Computed values

At the harmonic transition-state theory on rev-vdW-DF2 level, the dissociation of adsorbed N₂H₄ into 2 adsorbed NH₂ on Rh(211) at an acac precoverage of 1.7 nm⁻² (1.78 nm² cell, acac: acetylacetonate) (remark: this method missed its lab check on clean surfaces' barriers; any barrier to entering the layer is left out) shows a log10 of the unblocked reaction probability per gas-surface encounter at 300 °C (no blocking by the layer) of 0.0.
At the RPBE at r2SCAN's lattice level, a defect pair of a nitrogen-for-oxygen substitution and a nitrogen-for-oxygen substitution in C-type Y₂O₃ (C1 geometry, q = +3) shows a N–N bond length at the defect of 1.191 Å.
According to RPBE on rescaled rev-vdW-DF2 geometries, Pt substituting for one Ni atom at a depth of 3.3 Å in Ni/Si-terminated NiSi(010) (shortest axis b, longest axis c) (remark: the same calculation in rev-vdW-DF2 missed its lab check on pure metals) has a ΔE for host + Pt(s) → host with Pt replacing one Ni + Ni(s, ferromagnetic) of -0.27 eV and a seg. energy (ref. like site at depth 5.0 Å, negative favors this site) of -0.01 eV.
According to r2SCAN+rVV10, an O atom (bonded to C, and to Ga of the surface) of intact adsorbed W(CO)6 on pristine GaN(10-10) (areal coverage of 1.01 per square nanometer) (remark: at best metastable, as a reacted form is lower) has an O–C bond length of 1.27 Å, an oxygen–gallium bond distance to the surface of 2.05 Å and a height h above the top non-H atom of the adsorbate-free slab of 1.4 Å.
According to rev-vdW-DF2, the reaction AlH3(N(CH3)3)* → AlH2(N(CH3)3)* + H* on Ru(0001) precovered with 1.3 hfac per nm² (1.59 nm² cell, hfac: hexafluoroacetylacetonate) (remark: this method missed its lab check on clean surfaces' barriers) has an ETS relative to the gas-phase reactant of -4.53 eV.
At the r2SCAN+rVV10 level, a parallel bilayer of CdI2-type PbCl2 in AbC BcA stacking (sites lettered from the bottom, anions in capitals) (remark: not checked against measurements) shows a VBM relative to the vacuum level above (at 0.88 of the way from Γ to K) of -7.555 eV, a VBM weight on layer 1 from the bottom of 50 %, a VBM weight on layer 2 from the bottom of 50 %, a CBM energy at the Γ point referenced to the top-surface vacuum level of -4.098 eV, a contribution of layer 1 from the bottom to the conduction band minimum of 50 % and a contribution of layer 2 from the bottom to the conduction band minimum of 50 %.
At the DFT-r2SCAN level, a defect pair of a vacant nitrogen site and a carbon-for-nitrogen substitution in beta-Si₃N₄ (first N site 3-coordinate by Si, mean 1.73 Å, second N site 3-coordinate by Si, mean 1.74 Å, spin-only moments 0 μB (charge +2) and 1 μB (charge +1), charge +1 in a higher-lying local minimum) (remark: one charge is never the lowest (negative U); such values missed their lab check) shows a 0 K emission peak width (FWHM) for capture of a CBM electron by the +2 charge state of 0.63 eV.
At the DFT-r2SCAN level, an In atom (bonded to 5 O; 2.93 Å from the defect) at an O vacancy holding one H (charge +1; as H on metal; the missing O was bonded to 4 In; nearest metals In at 2.0 Å, In at 2.4 Å, In at 2.4 Å, In at 2.9 Å and In at 3.4 Å) in amorphous indium zinc oxide with an atomic In:Zn ratio of 5:1 (remark: such values missed their lab check, which had only other elements; a learned potential made the glass) shows a quadrupole coupling constant C_Q of ¹¹⁵In of -329 MHz and an asymmetry parameter η of the electric field gradient tensor of 0.66.
At the TASK on r2SCAN geometries level, InAlP₂ (P-4m2) with 6.25% C substitution for P (1.4×10²¹ cm⁻³) (chemically ordered alloy, periodic neutral impurities, r2SCAN lattice of the undoped host, spin-orbit coupling neglected) (remark: the same calculation in HSE06 missed its lab check) shows an optical effective mass for the same hole doping modelled by a uniform neutralising background instead of dopants of 0.684 m0 and an unscreened plasma frequency ħω_p (undoped host, same hole density, compensating jellium) of 1.66 eV.
At the HISS level, an yttrium-for-zirconium substitution in baddeleyite (ZrO₂) (overall spin moment 2 μB when the defect charge is +1, 1 μB when it is 0, metastable arrangement when it is +1) (remark: the same atoms are lower as another defect; such values missed their lab check) shows an effective vibrational energy ħΩ of the charge +1 state along the +1/0 configuration coordinate of 35 meV, a reorganization energy in charge state 0, from the optimized geometry of charge state +1 of 1.43 eV, a Huang–Rhys factor on the q = 0 potential energy surface, starting from the q = +1 structure of 34, an effective vibrational energy ħΩ of the charge 0 state along the +1/0 configuration coordinate of 38 meV and a 0 K emission peak width (FWHM) for capture of a CBM electron by the +1 charge state of 0.60 eV.
At the DFT-PBEsol level, Ti_Co at the Σ5 (310)[001] STGB in fluorite-type CoSi₂ (solute coverage 1.12 atoms/nm²) (remark: not checked against measurements; a lower structure may exist; a lower, rearranged form isn't counted) shows a segregation energy at the most favourable site relative to the corresponding bulk CoSi₂ site, negative if bound of -1.86 eV.
At the r2SCAN+rVV10 level, the reaction In-O + H2 → In-H + H-O of one molecule with one In-O bond in InGaZnO₄ glass (transition state, at a typical 2.19 Å In–O bond, attacked In bonded to 6 O, leaving O to 4 In at 108°, 112° and 139° to the bond) (remark: a learned potential made the glass; other bonds change too; reducing the cations instead may be far more favourable) shows a Bader charge on the attacked In atom of 1.89 e, a Bader charge q(O) of the leaving atom of -1.26 e, an AIM charge on the attacking hydrogen atom from the reactant molecule of -0.37 e and an atoms-in-molecules (AIM) net charge of the transferred hydrogen of 0.41 e.
At the ωB97M-V/SMD//B3LYP-D4 level, the initial intermediate of aqueous acid hydrolysis with H₃O⁺ of the Si-O bond in Si(OH)₃-OSi(OH)₂F, a cluster model for SiO₂ (3 further explicit waters, etchant at 1 mol/L, associative path; at this point: adduct) shows a Wiberg bond index of the Si–O bond to the leaving group of 0.66, an IAO net charge q(Si) of the central atom of 1.91 e and a q_IAO(leaving O) of -1.02 e.
According to DD-PBE0 on HSE06 geometries, a defect pair of a zirconium-for-hafnium substitution and a niobium-for-hafnium substitution in m-HfO₂ (charge 0, spin 1/2, about C1 symmetry, nucleus: Nb with 7 O at 2.00 to 2.26 Å, part of the defect and with the most spin) has a spin density integrated over the atom's Voronoi cell of 0.768 electrons.
According to r2SCAN+rVV10, the reaction Al(CH3)3(g) → Al(CH3)2* + CH3* (dissociative adsorption; Al(CH3)2 goes to the N atom and CH3 to the In atom) at two bonded surface atoms (bare In and bare N) on clean (11-20) surface of InN (in-plane supercell area 1.40 nm²) (remark: this method missed its lab check on barriers; the saddle covers only part of the step; the saddle may be that of another motion) has a surface reaction barrier from the adsorbed reactant, E_act of 0.40 eV, a ΔETS with reactants at infinite separation as reference of -2.41 eV and a reverse reaction barrier of 0.15 eV.
According to PBEsol on HSE06 geometries, interstitial O (charge 0; 6.2 Å into the amorphous InGaZnO4 from the interface; nearest its centre are O at 0.0 Å, Zn at 1.9 Å and Zn at 2.0 Å) in a stack of a-SiO₂-coated a-InGaZnO₄ (remark: atoms' shifts narrowly missed their lab check; one small model of the interface; includes a wider rearrangement of the stack; atoms move off their sites) has an initial-state contribution to the defect-induced O 1s binding-energy shift ΔEB of an individual atom 3.3 Å from the defect center (algebraically lower of 2 distinct shifts at that distance) of -0.12 eV and a change in O 1s binding energy on introducing the defect (initial-state model, single atom, higher in value of 2 kinds of site 3.3 Å from the defect centre) of -0.05 eV.